First-principles data

Within r2SCAN on HSE06 geometries, a substitutional Al impurity adjacent to an interstitial Cr atom in diamond cubic silicon (No. 227) (charge +1, spin 2, about Cs symmetry, nucleus: Cr with 1 Al at 2.48 Å and 9 Si at 2.53 to 2.83 Å, part of the defect and with the most spin) is found to have a local spin population from Voronoi analysis of 3.514 electrons.
Within DD-PBE0 on HSE06 geometries, Cl on the C site adjacent to a C-site vacancy in 4H-silicon carbide (4H polytype, charge +2, spin 1/2, on the quasi-cubic site of C and the quasi-cubic site of C, about C1 symmetry, nucleus: Si with 3 C at 1.87 to 1.91 Å and 1 Si at 2.62 Å, 3.2 Å from the atom with the most spin) is found to have a local spin population from Voronoi analysis of 0.184 electrons.
Within r2SCAN on HSE06 geometries, interstitial N next to interstitial N in monoclinic HfO2 (P21/c) (charge -1, spin 1/2, about Ci symmetry, nucleus: Hf with 7 O at 2.04 to 2.28 Å and 1 N at 2.43 Å, 2.43 Å from the atom with the most spin, mean of 2 alike) is found to have a local spin population from Voronoi analysis of 0.025 electrons.